Calculated properties

* orthorhombic Pd2Mg5Ba (space group Immm, No. 71): DFT (r2SCAN) calculated band gap 0.00 eV
* orthorhombic InYPb2S5 (space group Cmc2_1, No. 36): r2SCAN+rVV10 calculated band gap 1.94 eV